When tetragonal BaLi2Te2 (space group I4/mmm) is calculated with HSEsol, the computed smallest direct band-gap energy Eg,dir is 1.89 eV, the ρ is 4.90 g/cc and the formation energy ΔEcp relative to the most competing phases is 26 meV atom⁻¹.

When monoclinic YSb3F12 (space group Cm) is calculated with HSE06, the computed smallest direct band-gap energy Eg,dir is 6.16 eV.

When tetragonal PdBrCl (space group I-4) is calculated with HSE06, the computed smallest direct band-gap energy Eg,dir is 2.12 eV.

When Ag2CuAsS4 (space group Pmn21) is calculated with HSE06, the computed smallest direct band-gap energy Eg,dir is 1.21 eV.

When monoclinic CrCo2AgS4 (space group C2/m) is calculated with r2SCAN, the computed smallest direct band-gap energy Eg,dir is 0.99 eV.

We ran HSE06 on InN3 (space group R-3m) and found that its computed smallest direct band-gap energy Eg,dir is 2.25 eV.

We ran r2SCAN on tetragonal ZnEuPF (space group P4/nmm) and found that its computed smallest direct band-gap energy Eg,dir is 0.29 eV.

When triclinic FeLaI5Br (space group P1) is calculated with r²SCAN+U+rVV10, the computed smallest direct band-gap energy Eg,dir is 1.29 eV.

When monoclinic AgAsO3 (space group C2/m) is calculated with HSE06, the computed smallest direct band-gap energy Eg,dir is 2.40 eV.

We ran HSE06 on hexagonal BeNaAs (space group P63/mmc) and found that its computed smallest direct band-gap energy Eg,dir is 2.17 eV.

When rhombohedral Cr2InKO8 (space group R-3) is calculated with HSE06, the computed smallest direct band-gap energy Eg,dir is 4.11 eV.

We ran HSE06 on hexagonal AlBaBO4 (space group P63) and found that its computed smallest direct band-gap energy Eg,dir is 6.44 eV.

When monoclinic TlRbBr3 (space group C2/m) is calculated with HSE06, the computed smallest direct band-gap energy Eg,dir is 2.64 eV.

When defect chalcopyrite Ga2HgTe4 is calculated with HSE06+D3, the computed smallest direct band-gap energy Eg,dir is 1.63 eV, the ρ is 6.64 g/cc and the formation energy ΔEcp relative to the most competing phases is -21 meV atom⁻¹. In the lab, it shows a density of 6.42 g/cm³ (tetragonal defect chalcopyrite type, directly measured density).

When alpha-TiNI (space group Pmmn) is calculated with r²SCAN+D3, the computed smallest direct band-gap energy Eg,dir is 0.07 eV.

When triclinic Cd13Sb10 (space group P1) is calculated with HSE06, the computed smallest direct band-gap energy Eg,dir is 0.74 eV.

When monoclinic InAu2Ag3Se4 (space group P21) is calculated with r²SCAN+rVV10, the computed smallest direct band-gap energy Eg,dir is 0.91 eV.

We ran r²SCAN+U+rVV10 on monoclinic TcWCl7 (space group C2/m) and found that its computed smallest direct band-gap energy Eg,dir is 1.66 eV.

When CsLiCdSe2 (space group I-4m2) is calculated with HSE06, the computed smallest direct band-gap energy Eg,dir is 2.62 eV.

When ZrSnCl6 (space group P-31c) is calculated with HSE06, the computed smallest direct band-gap energy Eg,dir is 3.70 eV.

We ran HSE06 on Lu(OH)2Br (space group P21/m) and found that its computed smallest direct band-gap energy Eg,dir is 5.37 eV.

When tetragonal FeCdS2 (space group I-42d) is calculated with HSE06, the computed smallest direct band-gap energy Eg,dir is 2.65 eV.

We ran r2SCAN on cubic MoAlF6 (space group Fm-3m) and found that its computed smallest direct band-gap energy Eg,dir is 3.16 eV.

When monoclinic Hg3O2Cl2 (space group P21/c) is calculated with HSE06, the computed smallest direct band-gap energy Eg,dir is 1.33 eV.